Computed values

At the HSE06-D3(BJ)//r²SCAN+rVV10 level, the reaction Sn* + 4 F* + 2 Al(CH3)3(g) → Sn vacancy + SnF2(CH3)2(g) + 2 AlF(CH3)2(g) at a top Sn atom (originally bonded to 5 O and 1 F) on fluorine-terminated rutile SnO<sub>2</sub>(110) at 9.3 F nm⁻² (cell area 1.29 nm²) (remark: r2SCAN+rVV10 missed its lab check on which materials etch; sensitive to the slab's thickness) shows an overall reaction energy per atom removed of 2.43 eV.
At the HSE06-D3(BJ)//r²SCAN+rVV10 level, the reaction Co* + 2 Cl* + 2 CH3CN(g) → Co vacancy + CoCl2(CH3CN)2(g) at a top Co atom (originally bonded to 5 Cl) on (10-14) surface of CoCl<sub>2</sub> (cell area 1.49 nm²) (remark: not checked against measurements) shows an overall reaction energy per atom removed of 1.27 eV.
According to RPBE//r²SCAN+rVV10, the etch reaction HfF4(s) + 2 PEt3(g) → HfF4(PEt3)2(g) of HfF<sub>4</sub>(s) (C2/c) (remark: only r2SCAN+rVV10 has a lab check's verdict) has an overall reaction energy per atom removed of -0.20 eV.
According to RPBE//r²SCAN+rVV10, the reaction Al* + 3 F* + 2 NH3(g) → Al vacancy + AlF(NH2)2(g) + 2 HF(g) at a top Al atom (originally bonded to 5 F) on α-AlF<sub>3</sub>(01-12) at the pentacoordinated surface site (cell area 1.92 nm²) (remark: r2SCAN+rVV10 missed its lab check on which materials etch) has an overall reaction energy per atom removed of 5.10 eV.
According to HSE06-D3(BJ)//r²SCAN+rVV10, the reaction In* + 3 F* + 3 Si(CH3)3(OCH3)(g) → In vacancy + In(OCH3)3(g) + 3 SiF(CH3)3(g) at a top In atom (originally bonded to 3 O and 3 F) on fluorinated bixbyite In<sub>2</sub>O<sub>3</sub>(111), F areal density 3.4 × 10¹⁴ cm⁻² (cell area 1.78 nm²) (remark: r2SCAN+rVV10 missed its lab check on which materials etch) has an overall reaction energy per atom removed of 5.65 eV.
At the r²SCAN+rVV10 level, the reaction Al* + 3 F* + 2 pyridine(g) → Al vacancy + AlF3(py)2(g) (py = pyridine) at a top Al atom (originally bonded to 2 O and 2 F) on a-Al<sub>2</sub>O<sub>3</sub> with 7.2 F/nm² (cell area 1.11 nm²) (remark: not checked against measurements; one patch of a glass that a learned potential made; the surface is metastable, as it has a lower form) shows an overall reaction energy per atom removed of 0.42 eV.
At the r²SCAN+rVV10 level, the reaction Zn* + 2 HCl(g) + DME(g) → Zn vacancy holding 2 H + ZnCl2(DME)(g) (DME = 1,2-dimethoxyethane) at a top Zn atom (originally bonded to 3 O) on clean w-ZnO(10-10) (cell area 1.34 nm²) (remark: not checked against measurements) shows an overall reaction energy per atom removed of -2.33 eV.
At the RPBE//r²SCAN+rVV10 level, the etch reaction NiF2(s) + 2 Hacac(g) → Ni(acac)2(g) + 2 HF(g) of NiF<sub>2</sub>(s) (P42/mnm) (remark: only r2SCAN+rVV10 has a lab check's verdict; another spin state is close in energy) shows an overall reaction energy per atom removed of 0.13 eV.
According to RPBE//r²SCAN+rVV10, the reaction Y* + 3 F* + 2 Hacac(g) → Y vacancy + YF(acac)2(g) + 2 HF(g) at a top Y atom (originally bonded to 8 F) on (010) surface of YF<sub>3</sub> (cell area 1.66 nm²) (remark: r2SCAN+rVV10 missed its lab check on which materials etch) has an overall reaction energy per atom removed of 2.76 eV.
According to rev-vdW-DF2//r²SCAN+rVV10, the etch reaction NiCl2(s) + en(g) → NiCl2(en)(g) (en = ethylenediamine) of bulk NiCl2 (R-3m) (remark: only r2SCAN+rVV10 has a lab check's verdict) has an overall reaction energy per atom removed of 0.14 eV.
According to rev-vdW-DF2//r²SCAN+rVV10, the reaction In* + 3 F* + 2 SiI4(g) → In vacancy + InFI2(g) + 2 SiFI3(g) at a top In atom (originally bonded to 6 F) on (01-12) surface of InF<sub>3</sub> (cell area 1.17 nm²) (remark: r2SCAN+rVV10 missed its lab check on which materials etch) has an overall reaction energy per atom removed of 1.37 eV.
At the RPBE//r²SCAN+rVV10 level, the reaction Zn* + 2 Cl* + 2 PMe3(g) → Zn vacancy + ZnCl2(PMe3)2(g) at a top Zn atom (originally bonded to 4 Cl) on δ-ZnCl<sub>2</sub> (100) slab (cell area 1.82 nm²) (remark: not checked against measurements) shows an overall reaction energy per atom removed of -0.07 eV.
At the r²SCAN+rVV10 level, the reaction Hf* + 4 F* + 3 CH3COOH(g) → Hf vacancy + HfF(CH3COO)3(g) + 3 HF(g) at a top Hf atom (originally bonded to already come out onto the surface, 6.3 Å from its site, and has 6 F) on HfO<sub>2</sub>(-111) (monoclinic, fluorinated surface, 18.3 F/nm²) (with surface reconstruction, 1.31 nm² surface cell) (remark: this method missed its lab check on which materials etch; the surface has many rebuilt forms, and lower ones may exist; the surface is metastable, as it has a lower form) shows an overall reaction energy per atom removed of 2.94 eV.
According to RPBE//r²SCAN+rVV10, the reaction Hf* + 4 F* + 4 SiCl4(g) → HfCl4(g) + 4 SiFCl3(g) at the added Hf atom (originally bonded to 6 F) on HfF<sub>4</sub>(100) with an extra HfF<sub>4</sub> formula unit (cell area 1.52 nm²) (remark: r2SCAN+rVV10 missed its lab check on which materials etch) has an overall reaction energy per atom removed of -1.07 eV.
At the ωB97M-V//r²SCAN+rVV10 level, the reaction Zr* + 4 F* + 3 SiBr4(g) → Zr vacancy + ZrFBr3(g) + 3 SiFBr3(g) at a top Zr atom (originally bonded to 6 F) on β-ZrF<sub>4</sub> (-111) surface (cell area 1.80 nm²) (remark: r2SCAN+rVV10 missed its lab check on which materials etch) shows an overall reaction energy per atom removed of 1.78 eV.
At the rev-vdW-DF2//r²SCAN+rVV10 level, the reaction Zr* + 4 F* + Sn(acac)2(g) → Zr vacancy + ZrF3(acac)(g) + SnF(acac)(g) at a top Zr atom (originally bonded to already come out onto the surface, 6.4 Å from its site, and has 6 F) on fluorinated monoclinic ZrO2(-111), with 18.0 F per nm² (in a rebuilt form of the surface, 1.33 nm² cell) (remark: r2SCAN+rVV10 missed its lab check on which materials etch; the surface has many rebuilt forms, and lower ones may exist; the surface is metastable, as it has a lower form) shows an overall reaction energy per atom removed of 1.63 eV.
At the RPBE//r²SCAN+rVV10 level, the reaction Ga* + 3 F* + Si(CH3)3(OCH3)(g) → Ga vacancy + GaF2(OCH3)(g) + SiF(CH3)3(g) at a top Ga atom (originally bonded to 5 F) on (01-12) GaF<sub>3</sub> at the fivefold site (cell area 2.01 nm²) (remark: r2SCAN+rVV10 missed its lab check on which materials etch) shows an overall reaction energy per atom removed of 1.92 eV.
At the RPBE//r²SCAN+rVV10 level, the reaction Sn* + 4 F* + CH3OH(g) → Sn vacancy + SnF3(OCH3)(g) + HF(g) at a top Sn atom (originally bonded to 6 F) on (001) surface of SnF<sub>4</sub> (cell area 1.65 nm²) (remark: r2SCAN+rVV10 missed its lab check on which materials etch) shows an overall reaction energy per atom removed of 1.72 eV.
At the HSE06-D3(BJ)//r²SCAN+rVV10 level, the etch reaction FeCl2(s) + H2(g) → FeHCl(g) + HCl(g) of bulk FeCl2 (C2/m) (remark: only r2SCAN+rVV10 has a lab check's verdict) shows an overall reaction energy per atom removed of 3.86 eV.
According to r²SCAN+rVV10, the etch reaction MgF2(s) + NH3(g) → MgF2(NH3)(g) of MgF<sub>2</sub>(s) (P42/mnm) has an overall reaction energy per atom removed of 3.09 eV.
According to HSE06-D3(BJ)//r²SCAN+rVV10, the etch reaction LaF3(s) + 3 HBr(g) → LaBr3(g) + 3 HF(g) of LaF<sub>3</sub>(s) (P-3c1) (remark: only r2SCAN+rVV10 has a lab check's verdict) has an overall reaction energy per atom removed of 4.13 eV.
At the ωB97M-V//r²SCAN+rVV10 level, the reaction Ga* + 3 F* + 3 HI(g) → Ga vacancy + GaI3(g) + 3 HF(g) at a top Ga atom (originally bonded to 3 F and 2 O) on fluorinated β-phase Ga<sub>2</sub>O<sub>3</sub>(010) with 11.6 F per square nanometre (cell area 1.37 nm²) (remark: r2SCAN+rVV10 missed its lab check on which materials etch; the surface is metastable, as it has a lower form) shows an overall reaction energy per atom removed of 3.19 eV.
According to ωB97M-V//r²SCAN+rVV10, the reaction Sr* + 2 F* + Sn(acac)2(g) → Sr vacancy + SrF(acac)(g) + SnF(acac)(g) at a top Sr atom (originally bonded to 7 F) on (111) surface of SrF<sub>2</sub> (cell area 1.29 nm²) (remark: r2SCAN+rVV10 missed its lab check on which materials etch) has an overall reaction energy per atom removed of 6.14 eV.
According to RPBE//r²SCAN+rVV10, the reaction Hf* + 4 F* + 3 HCl(g) → Hf vacancy + HfFCl3(g) + 3 HF(g) at a top Hf atom (originally bonded to already come out onto the surface, 6.3 Å from its site, and has 6 F) on HfO<sub>2</sub>(-111) (monoclinic, fluorinated surface, 18.3 F/nm²) (with surface reconstruction, 1.31 nm² surface cell) (remark: r2SCAN+rVV10 missed its lab check on which materials etch; the surface has many rebuilt forms, and lower ones may exist; the surface is metastable, as it has a lower form) has an overall reaction energy per atom removed of 1.70 eV.
At the rev-vdW-DF2//r²SCAN+rVV10 level, the etch reaction MgCl2(s) + 2 PMe3(g) → MgCl2(PMe3)2(g) of MgCl<sub>2</sub>(s) (R-3m) (remark: only r2SCAN+rVV10 has a lab check's verdict) shows an overall reaction energy per atom removed of 0.48 eV.